Computed values

atomic Cl adsorbed on bare ZrN(100), coverage 0.73 per nm²
functional: RPBE
remark: the same calculation in r2SCAN+rVV10 missed its lab check; the program warned about an electronic state
adsorbate binding energy Eb (more negative = stronger binding): -4.30 eV
adsorption energy using one-half the total energy of free Cl2 as the zero: -3.01 eV

incorporated water (one molecule, as H2O or two hydroxyls) in low-density InGaZnO4 glass (ρ = 5.53 g·cm⁻³), Fermi level at the conduction band minimum, against water vapour
functional: r²SCAN
remark: a learned potential made the glass; not checked against measurements, and a related check on crystals missed; without dispersion
standard deviation over sites beside voids of the formation energy (charge 0, as two hydroxyls): 0.26 eV
standard deviation over sites beside voids of the formation energy (charge 0, as a whole molecule): 0.18 eV

alpha-cristobalite SiO2 (101) surface carrying 4.9 × 10¹⁴ NH2/cm², gain peak (mostly the bend of NH bonded to two Si) in the infrared difference spectrum (after less before, reacting groups only, field normal to the surface, 20 cm-1 line width) of the step N-H* + SiMe3(NMe2) → N-SiMe3* + HNMe2, lateral cell size 1.6 nm²
functional: r²SCAN+rVV10
remark: such values missed their lab check in r2SCAN+rVV10; one of several forms of this termination; the product may have lower forms
band position (harmonic approximation): 1219 cm^-1

amorphous HfO2 with 6.7 OH per nm², reaction [C2H3O2]* + Ru(tmm)(CO)3 → [C2H3O2]Ru(tmm)(CO)2* + CO (Ru(tmm)(CO)3 = tricarbonyl(trimethylenemethane)ruthenium) at a full inhibitor layer of acetic acid (bound by AcOH + OH* → C2H3O2* + H2O; 6.7 per nm²), less one molecule per cell,, 1.19 nm² cell
functional: ωB97M-V//r²SCAN+rVV10
remark: not checked against measurements; one patch of a glass that a learned potential made
ΔE_rxn (separated reactants → adsorbed products): 0.30 eV
reaction energy to the fully separated products, referenced to the separated reactants: 0.51 eV

bare Ir(111), I atom (bonded to Hf, and to Ir of the surface; one of 3 alike) of intact adsorbed HfI4, coverage 0.98 per nm²
functional: RPBE ΔSCF on r²SCAN+rVV10 geometries
remark: not checked against measurements; partly dissociated, with a bond stretched by over 18%; at best metastable, as a reacted form is lower
ΔBE(I 3d5/2) vs. I bonded to Hf in HfI4(g) (adsorbate-free surface work function Φ added): -1.25 eV

otherwise H-terminated Si(001)-(2×1), reaction H2O(g) → OH* + H* (dissociative adsorption) at neighbouring atoms of two dimers in one row (bare Si and bare Si), 2.36 nm² slab cell
functional: transition-state theory on ωB97M-V//r²SCAN+rVV10
remark: r2SCAN+rVV10 missed its lab check on barriers
log10 of the rate constant in s⁻¹ from the adsorbed state at 400 °C: 12.2
log10 of the rate constant in s⁻¹ from the adsorbed state at 600 °C: 12.4
log10 of the rate constant in s⁻¹ from the adsorbed state at 800 °C: 12.4
log10 of the rate constant in s⁻¹ from the adsorbed state at 1000 °C: 12.5

hcp Ru (11-21)[1-100] symmetrical tilt grain boundary containing Cu, taking the place of ruthenium atoms, 1.19 solute atoms per square nanometre
functional: r²SCAN + Landauer transport
remark: this method missed its lab check on pure metals' clean boundaries; may not be converged
added area-specific resistance vs. the undoped boundary: 0.064 fΩ m²
specific resistance: 0.460 fΩ m²
mean electron reflectivity: 41.9 %
G/A (Landauer): 0.9099 ×10¹⁵ S/m²

gaseous RuO2F, name: fluorodioxoruthenium
functional: ωB97M-V//ωB97X-D3(BJ)
remark: not checked against measurements; the double hybrid and the other functionals disagree
IP_vert: 11.05 eV

In-Zn-O in the amorphous phase (In:Zn at. ratio 1:1), Zn atom (with a share of the trapped electrons; neighbours O at 1.98, 2.06 and 2.10 Å; nearest metal Zn at 2.62 Å; 4.12 Å from the defect) at interstitial H (charge -1; as a hydroxyl; nearest metals Zn at 2.0 Å, In at 2.4 Å, In at 2.7 Å, In at 2.7 Å and In at 3.0 Å)
functional: r²SCAN ΔSCF
remark: not checked against measurements; a learned potential made the glass; metals trap two of the electrons, and in HSE06 such forms are almost never as stable as charge +1; without the cell's charged background, about 0.2 eV higher per unit of positive charge
Zn 2p XPS binding energy shift vs. the mean over Zn atoms in the defect-free film: 0.16 eV

TaN adsorbed on N-terminated ε-TaN(10-11)
functional: rev-vdW-DF2
remark: this method missed its lab check
energy of formation from Ta(s), NH3(g) and H2(g): -0.41 eV

gaseous Ru(O2CH), name: (formato)ruthenium
functional: ωB97M-V//ωB97X-D3(BJ)
remark: not checked against measurements; not a one-electron transition, so may not be a spectrum's first strong band
VEA: 0.82 eV
anion VDE: 1.18 eV

amorphous indium gallium zinc oxide with an atomic ratio of In:Ga:Zn = 1:1:2, In atom (bonded to 5 O and 1 H; to 5 O without the defect; 2.22 Å from the defect) at an O vacancy holding one H (charge +1; as H on metal; the missing O was bonded to 1 In, 1 Ga and 2 Zn; nearest metals Zn at 1.9 Å, Ga at 1.9 Å, In at 2.2 Å, Zn at 2.4 Å and In at 3.4 Å)
functional: LAK on r²SCAN geometries
remark: such values missed their lab check, which had only other elements; a learned potential made the glass
C_Q(¹¹⁵In): 297 MHz

the gas-phase reaction In(OtBu) → In(OH) + Me2C=CH2
functional: r²SCAN-D4//PBE0-D3(BJ)
remark: not checked against measurements
ΔH_rxn at 298 K: 63.5 kJ/mol

the gas-phase dissociative ionization e⁻ + RhCl2Br → RhClBr + Cl⁺ + 2 e⁻
functional: r²SCAN-D4//ωB97X-D3(BJ)
remark: not checked against measurements; a ground state's spin is unsure
0 K thermochemical threshold energy: 15.41 eV

β-Si3N4(0001) with 6.0 NH2 and 6.0 NH per nm², adsorbed product of the step N-WF5* + NH3 → N-WF4(NH2)* + HF (earlier: WF6 binds at N-H and loses F as HF), coverage 0.67 per nm²
functional: r²SCAN on r²SCAN+rVV10 geometries
remark: the product may have lower forms
vacuum-level shift upon adsorption (vs. the adsorbate-free surface): 1.44 eV

amorphous indium gallium zinc oxide with an atomic ratio of In:Ga:Zn = 4:1:1, Ga atom (bonded to 4 O and 1 H; to 4 O without the defect; 1.74 Å from the defect) at interstitial H (charge -1; as H on metal; nearest metals Zn at 1.7 Å, Ga at 1.7 Å, Zn at 2.3 Å, Zn at 2.7 Å and Ga at 3.1 Å)
functional: HSE06 on r²SCAN geometries
remark: such values missed their lab check; a learned potential made the glass; usually not the lowest form at this charge; the sign means little, as η is near 1
C_Q (e²qQ/h) of ⁷¹Ga: -7.6 MHz

wurtzite beryllia, Mg(Be) center, charge state -2, free-carrier scattering neglected, directionally averaged
functional: PBEsol (partly with r²SCAN force constants) + T-matrix and Boltzmann transport
remark: the same calculation in r2SCAN missed its lab check on dopants that give free carriers; the defect's scattering is probably a little low
number density of defects degrading the 300 K lattice thermal conductivity by 10%: 2.7e+18 cm⁻³
number density of defects degrading the 300 K lattice thermal conductivity by 50%: 3e+19 cm⁻³

pristine Mo(110), reaction PhNMe2 → C8H10N* + H* (by C-H scission; PhNMe2 = N,N-dimethylaniline), lateral cell area: 1.12 nm²
functional: rev-vdW-DF2//r²SCAN+rVV10
remark: not checked against measurements
ΔE_rxn (separated reactants → adsorbed products): -3.83 eV

cubic Al3Sc (scandium trialuminide) (Pm-3m), F hopping between interstitial positions, P_HF = P_H2 = 1 bar, hypothetical dilute solution with compound formation suppressed
functional: r²SCAN+rVV10 + harmonic transition-state theory on rescaled r²SCAN geometries and vibrations
remark: not checked against measurements
log10 permeability in atoms/(m·s) at 100 °C: 2.0
log10 permeability in atoms/(m·s) at 400 °C: 9.3
log10 permeability in atoms/(m·s) at 800 °C: 12.7

hexagonal TaPbS2 (P63/mmc), r2SCAN-relaxed structure
functional: r²SCAN + SOC + Boltzmann transport with a constant relaxation time
remark: the same calculation in r2SCAN missed its lab check on Hall coefficients for a constant mean free path; may not be converged; so anisotropic that a polycrystal's value can lie far from the mean
295 K ordinary Hall coeff. (low field, B along a, − for electrons, + for holes): 2.38 ×10⁻¹⁰ m³/C
low-field ordinary Hall coefficient RH at 295 K for B ∥ c: 1.18 ×10⁻¹⁰ m³/C
directionally averaged low-field Hall coefficient R0 at T = 295 K: 1.98 ×10⁻¹⁰ m³/C

Al-containing symmetric tilt CSL boundary Σ13 (510)[001] in fcc-Cu, segregant areal density 1.02 nm^-2
functional: GGA-PBEsol
remark: the same calculation in r2SCAN missed its lab check
solute segregation energy from its most stable site in bulk Cu to the most favourable segregation site (negative for exothermic segregation): -0.25 eV

bare Co(0001) surface, C atom (in C2H5S; bonded to 3 H and C) of the adsorbed product of the step EtSH → SEt* + H* (EtSH dissociates at a bond to H), adsorbed at a surface density of 1.19 × 10¹⁴ per cm²
functional: r²SCAN ΔSCF on r²SCAN+rVV10 geometries
remark: its lab check passed, but had no case like this; the product may have lower forms; the hole is probably overscreened in this small cell
binding energy of the C 1s photoemission line (zero at the Fermi level, calibrated using one measured line): 284.93 eV

ring-opening reaction of cyclo[C(CHC)CHCHCHCH]* to adsorbed CHCHC(CHC)CHCH over Ni(111)
functional: RPBE//rev-vdW-DF2
transition-state energy relative to the adsorbed reactant: 1.11 eV

CH3CH(CH2)CH3 adsorbed on the Al-terminated Al3Ta(110) surface
functional: rev-vdW-DF2
net atoms-in-molecules (AIM) charge of the adsorbate: -0.74 e
ΔΦ (after minus before adsorption) at one adsorbate per 1.4 nm²: 0.18 eV
largest harmonic frequency of the adsorbed species: 2995 cm^-1

gaseous ZnF(acac), name: (acetylacetonato)fluorozinc
functional: ωB97X-D3(BJ)
Zn–F interatomic distance: 1.779 Å
centre-to-ligand Zn–O distance: 1.925 Å
smallest fluorine–zinc–oxygen angle: 131 degrees
max. bond angle F-Zn-O: 132 degrees
O–Zn–O interatomic angle: 97 degrees

MgO (magnesia), Ni(Mg) center
functional: HSE06
remark: this method missed its lab check on levels
0–0 transition energy for hole capture starting from charge state -1: 5.49 eV
reorganization energy for hole capture by the q = -1 defect: 1.38 eV
average phonon energy ⟨ħω⟩ for hole trapping at a defect of charge -1: 72 meV
lower limit of the Huang-Rhys parameter for hole capture at q = -1: 19.1
classical barrier for nonradiative hole capture in charge state -1: 3.05 eV
free-to-bound emission peak (radiative hole capture, initial q = -1): 4.11 eV

α-aluminum oxide (R-3c), Fe(Al) center, charge +1, spin 1, about C1 symmetry, nucleus: O with 3 Al at 1.89 to 2.01 Å and 1 Fe at 1.91 Å, 1.91 Å from the atom with the most spin
functional: r²SCAN on HSE06 geometries
remark: in a test radical the isotropic part was over 25% off the all-electron value
¹⁷O A_iso: -1.08 MHz
axial component of the ¹⁷O hyperfine tensor, (A∥ − A_iso)/2: 2.24 MHz

HfZrO4 (Cmmm), Er on Hf's site
functional: DD-RSH-CAM
remark: a lower state may be missing; this method missed its lab check; 4f levels left out
acceptor ionization energy (−/0): 1.34 eV
(−/0) defect level below the bottom of the conduction band: 5.12 eV

In2O3 in the amorphous phase, O atom (bonded to 3 In at 2.05 to 2.08 Å), quenched structure 2, no defects
functional: HSE06 on r²SCAN geometries
remark: such values missed their lab check; a learned potential made the glass
C_Q(¹⁷O): 5.15 MHz

m-ZrO2 (-111) slab in vacuum (P21/c, 5 cation layers), surface loading of 1 NH3 for every 44 Å² of each face
functional: r²SCAN+rVV10
remark: not checked against measurements
mean surface M–(μ_1-NH3) distance: 2.39 Å
average Bader charge of surface NH3 bonded to 1 cation: 0.06 e
⟨M–O⟩ bond length of 2-coordinated surface O atoms: 2.02 Å
mean QTAIM charge of surface O with 2 nearest-neighbour cations: -1.26 e
⟨M–O⟩ bond length of 3-coordinated surface O atoms: 2.16 Å
mean QTAIM charge of surface O with 3 nearest-neighbour cations: -1.34 e

Al2SiO5 glass, reaction Al-O + HF → Al-F + H-O of one molecule with one Al-O bond, r(Al–O) = 1.72 Å, θ(Al–O–Si) = 121°, one bond selected for low ETS, attacked Al CN = 4 (O), leaving O CN = 1 (Si) + 1 (Al)
functional: r²SCAN on r²SCAN+rVV10 geometries
remark: the same calculation in r2SCAN+rVV10 missed its lab check on reaction energies; a learned potential made the glass; other bonds change too; the search is unsure in glasses with a metal; the attacked bond doesn't fully break
energy of reaction from the separated gas molecule and glass, negative when energetically favored: -1.45 eV

AlN (aluminum nitride), Hf(Al) center, ground-state configuration in each charge state
functional: r²SCAN
remark: not checked against measurements
algebraically smallest eigenvalue of Pij, the elastic dipole tensor, in the 0 charge state (positive if the crystal expands): 11.5 eV
P2 (q = 0), elastic dipole tensor eigenvalue with P1 ≤ P2 ≤ P3 (positive for expansion): 12.4 eV
largest principal value of the elastic dipole tensor in charge state 0 (positive for lattice expansion): 13.9 eV